Calculated properties

compound; space group; functional; remark; result
LaTi2MgC; P4/mmm; DFT (PBEsol); -; bulk modulus B 92 GPa
Mg2Cu3P (magnesium copper phosphide); No. 166; HISS; -; cell volume per atom 14.2 Å³ per atom
Cd4MnSe2Te3; Imm2; DFT (r2SCAN); "not the ground state; without LO-TO splitting"; ω_max(Γ) 198 cm^-1
PbGe (lead germanide); No. 51; optB88-vdW; -; "DOS near EF (about ±0.2 eV) 0.311 states/eV per atom; average Fermi velocity 7.151 10⁵ m/s"